Compound  Space group  System  Theory  Remark  Result
zircon (ZrSiO4)  -  pair made of a F dopant on an O site and a P dopant on a Si site, charge -1, spin 1/2, about C1 symmetry, nucleus: O with 1 Si at 1.62 Å and 2 Zr at 2.21 to 2.24 Å, 5.65 Å from the atom with the most spin  r²SCAN on HSE06 geometries  this charge is never the stable one  Voronoi spin population of the atom 0.010 electrons
amorphous In2O3  -  O atom (bonded to 4 In; 3.98 Å from the defect) at interstitial H (charge +1; as a hydroxyl; nearest metals In at 2.5 Å, In at 2.6 Å, In at 2.6 Å, In at 3.0 Å and In at 3.4 Å)  r²SCAN  not checked against measurements; a learned potential made the glass; without the cell's charged background, about 0.2 eV higher per unit of positive charge; with the core hole its sign may differ  initial-state chemical shift of the O 1s binding energy from its mean in the defect-free film 0.39 eV; initial-state ΔBE(O 1s) vs. the same atom without the defect 0.16 eV
reaction chd* → cyclo[CH2CHCHCHCHCH]* + H* on Rh(111) precovered with 1.9 (EtCp) per nm²  -  1.57 nm² cell, chd: 1,3-cyclohexadiene  harmonic transition-state theory on optB88-vdW//rev-vdW-DF2  the same calculation in rev-vdW-DF2 missed its lab check on clean surfaces' barriers; any barrier to entering the layer is left out; may be too fast, as any rise to the separated fragments isn't counted  log10 of the reactive sticking probability at 300 °C, assuming no blocking by the layer 0.0
intermetallic ScAl  Pm-3m, cubic  vacancy-assisted Mo migration, substituting for Al, as a complex with a vacant Al site  r²SCAN  not checked against measurements  Eb(solute–vacancy), with Eb > 0 for attraction -0.16 eV
α-cristobalite SiO2(101) with a single-silanol density of 4.9 nm⁻²  -  reaction O-H* + SiMe4 → O-SiMe3* + CH4 (first ligand exchange), in-plane supercell area of 1.63 nm²  rev-vdW-DF2//r²SCAN+rVV10  not checked against measurements  E(pre-reaction complex) − E(surface) − E(gas-phase reactant) -0.39 eV; E(separated products) − E(separated reactants) -1.48 eV; relative energy of the adsorbed product state before desorption (separated reactants = 0) -1.66 eV; desorption energy of the gas-phase product 0.17 eV
otherwise H-covered Si(110)  -  reaction GeCl3* + H* → GeCl2* + HCl(g) (elimination from an adsorbed fragment; the group's Cl leaves with the other site's H) at two bonded surface atoms (Si-GeCl3 and Si-H), 1.25 nm² cell  r²SCAN+rVV10  the saddle may be that of another motion  zero-point correction to the activation barrier -0.07 eV
In-As bond breaking by HF(aq) in InAs modeled as an In(OH)2(H2O)-AsH2 cluster  -  microsolvated by 6 extra waters, 1 mol/L etchant, metal binds the entering ligand first  ωB97M-V/C-PCM//B3LYP-D4  this method missed its lab check; includes the metal's uptake of water; the metal may hold too few waters  ΔG of the reactant complex vs. separated reactants (25 °C) -46.7 kJ mol⁻¹; Gibbs energy at 25 °C of the hydrogen-transfer transition state TS1 with respect to the infinitely separated reactants 57.5 kJ mol⁻¹; relative Gibbs free energy of INT1 vs. separated reactants (bond intact, no new non-water group on the metal, 25 °C) 21.2 kJ mol⁻¹; Gibbs energy of the In–F bond-forming transition state (TS2) at 25 °C measured from the reactants at infinite separation 41.6 kJ mol⁻¹; ΔG(IM2) relative to isolated reactants (bond unbroken, new metal-bound group other than H₂O, T = 25 °C) -4.3 kJ mol⁻¹; Gibbs free energy change from the isolated reactants to transition state 3 (indium–arsenic bond scission) at 25 °C 6.4 kJ mol⁻¹
hydroxylated monoclinic HfO2(001), with 7.6 bridging OH per nm²  -  band of the bend of OH bonded to two Hf (the 2nd highest in wavenumber of 3 such; 3 modes per cell) at the reacting site before the step O-H* + MoO2Cl2 → O-MoO2Cl* + HCl, 1.1 nm² cell  GGA-PBEsol  not checked against measurements; rough, from few k-points  integrated IR absorption intensity per cell, summed over both in-plane polarisations 1100 km/mol